First-principles data

1. CuCoF4 [Cmmm]: r²SCAN+U m<sub>e</sub>*[010] 1.8 mₑ, electron effective mass along the c axis 2.6 mₑ, electron effective mass along the a axis 3.0 mₑ
2. Na<sub>5</sub>WO<sub>4</sub>N [Cmc2<sub>1</sub>]: DFT-r2SCAN electron effective mass along the c axis 1.6 mₑ, electron effective mass along the a axis 1.6 mₑ, m<sub>e</sub>*[010] 6.8 mₑ
3. Fr<sub>2</sub>S<sub>3</sub> [Cmc2<sub>1</sub>]: r²SCAN+rVV10 electron effective mass along the a axis 0.37 mₑ, electron effective mass along the c axis 0.67 mₑ, m<sub>e</sub>*[010] 2.3 mₑ
4. Mg2MnBr6 [P-31m]: r²SCAN+U+rVV10 m<sub>e</sub>* (∥ ab) 2.4 mₑ
5. Li2V2O5F2 [Cc]: DFT-r2SCAN effective electron mass at 2° to the c direction 1.5 mₑ, m<sub>e</sub>* at 2° from the (100) plane normal 6.4 mₑ, m<sub>e</sub>*[010] 18 mₑ
6. SrCa<sub>2</sub>TeO<sub>6</sub> [P2<sub>1</sub>/c]: DFT-r2SCAN m<sub>e</sub>*[010] 0.51 mₑ, electron effective mass along the a axis 0.52 mₑ, electron effective mass perpendicular to the ab plane 0.57 mₑ
7. Ge7Si9 [P1]: DFT-r2SCAN m<sub>e</sub>* at 16° from b 0.31 mₑ, m<sub>e</sub>* at 15° from the (100) plane normal 0.32 mₑ, effective electron mass at 6° to the ab-plane normal 0.35 mₑ
8. CsScV2S7 [C2]: r²SCAN+rVV10 m<sub>e</sub>*[010] 1.8 mₑ, effective mass m<sub>n</sub>* for electrons 2° away from the a axis 2.4 mₑ, effective electron mass at 2° to the ab-plane normal 14 mₑ
9. Rb2LiCaCl5 [Cmc21]: r²SCAN+rVV10 electron effective mass along the a axis 0.55 mₑ, electron effective mass along the c axis 1.1 mₑ, m<sub>e</sub>*[010] 17 mₑ
10. BaPaTaO<sub>6</sub> [P-31c]: DFT-r2SCAN electron effective mass along the c axis 49 mₑ
11. LaSiP<sub>3</sub> [P2<sub>1</sub>/c]: DFT-r2SCAN m<sub>e</sub>* at 41° from the (100) plane normal 0.28 mₑ, effective electron mass at 41° to the c direction 0.91 mₑ, m<sub>e</sub>*[010] 0.91 mₑ
12. Hg<sub>2</sub>InAlCl<sub>4</sub> [Cm]: r²SCAN+rVV10 m<sub>e</sub>*[010] 0.44 mₑ, m<sub>e</sub>* at 7° from the (100) plane normal 0.74 mₑ, effective electron mass at 7° to the c direction 2.0 mₑ
13. NaHgAs [Fddd]: r²SCAN+rVV10 electron effective mass along the c axis 0.32 mₑ, m<sub>e</sub>*[010] 0.34 mₑ, electron effective mass along the a axis 0.47 mₑ
14. La<sub>2</sub>SnI<sub>2</sub> [P-3m1]: r²SCAN+rVV10 m<sub>e</sub>* (∥ ab) 0.28 mₑ, electron effective mass along the c axis 0.87 mₑ
15. Na<sub>2</sub>Ca<sub>3</sub>PaSe<sub>6</sub> [C2/m]: r²SCAN+rVV10 m<sub>e</sub>*[010] 3.2 mₑ, m<sub>e</sub>* at 7° from [101] 4.3 mₑ, m<sub>e</sub>* at 7° from [10−1] 7.7 mₑ
16. Sr2BeHfS5 [Cmc21]: DFT-r2SCAN electron effective mass along the a axis 0.23 mₑ, electron effective mass along the c axis 0.91 mₑ, m<sub>e</sub>*[010] 2.8 mₑ
17. Y<sub>3</sub>GeO<sub>7</sub> [C222<sub>1</sub>]: DFT-r2SCAN electron effective mass along the c axis 3.8 mₑ, m<sub>e</sub>*[010] 5.6 mₑ, electron effective mass along the a axis 7.6 mₑ
18. KReF<sub>5</sub> [C2/c]: DFT-r2SCAN electron effective mass along the c axis 0.57 mₑ
19. Cs<sub>3</sub>CrF<sub>6</sub> [C2/m]: r²SCAN+U effective electron mass at 15° to the ab-plane normal 5.4 mₑ, m<sub>e</sub>* perpendicular to that axis 5.9 mₑ
20. GaSiAsTe [P3m1]: r²SCAN+rVV10 m<sub>e</sub>* (∥ ab) 0.22 mₑ, electron effective mass along the c axis 0.37 mₑ
21. C8H8O6Zn [C2/c]: r²SCAN+rVV10 m<sub>e</sub>*[010] 2.1 mₑ, electron effective mass along the a axis 5.4 mₑ
22. Pb(HF<sub>2</sub>)<sub>2</sub> [Fddd]: DFT-r2SCAN electron effective mass along the a axis 1.0 mₑ, electron effective mass along the c axis 1.2 mₑ, m<sub>e</sub>*[010] 4.5 mₑ
23. SrAg<sub>2</sub>GeSe<sub>2</sub>S<sub>2</sub> [C2]: DFT-r2SCAN effective electron mass at 2° to the c direction 0.19 mₑ, m<sub>e</sub>* at 2° from the (100) plane normal 0.28 mₑ, m<sub>e</sub>*[010] 0.42 mₑ
24. Ce<sub>2</sub>Te<sub>4</sub>O<sub>11</sub> [C2/c]: r²SCAN+U effective electron mass at 12° to the c direction 1.3 mₑ, m<sub>e</sub>*[010] 3.7 mₑ, m<sub>e</sub>* at 12° from the (100) plane normal 5.2 mₑ